Computed values

compound & functional & remark & result \\
\hline
Ta$_{2}$Te$_{3}$ (20-1) with an YbHg (110) overlayer & r2SCAN+rVV10 & - & interfacial work of separation 1.15 J m⁻²; shortest nearest-neighbour distance across the interface 2.92 Å; work function of the film minus that of the substrate -1.35 eV \\
junction between AlAs$_{0.5625}$Sb$_{0.4375}$ and InP (substrate: InP(110)) & HSE06 with spin–orbit coupling & - & CBM of the second layer relative to the first layer -0.551 eV; VBM of the first layer relative to the second layer 0.371 eV; theoretical bandgap of the first layer 1.565 eV; theoretical bandgap of the second layer 1.384 eV \\
PdZn/β-Ga$_{2}$O$_{3}$ (100) metal-semiconductor junction & r2SCAN with HSE06 band edges & this method failed its lab check & E$_{c}$ − E$_{F}$ at the interface 0.64 eV; E$_{F}$ − E$_{v}$ at the interface 3.55 eV \\
Y$_{3}$TaO$_{7}$ (110) with a NbAu$_{2}$ (10-10) overlayer & r2SCAN+rVV10 & - & shortest nearest-neighbour distance across the interface 1.97 Å; interface dipole 1.23 eV \\